Computed values

r2SCAN predicts that MnYSi in P4/nmm has an ε_misfit on Si(001) (best match with symmetry retained) of 4.4 %, a minimum coincidence cell area A_min on Si(001) (misfit ≤ 2%) of 133 Å², an in-plane strain for the best simple symmetry-conserving match to the silicon (001) substrate of 4.4 % and an epitaxial strain on Si(001) (best simple match) of 4.4 %.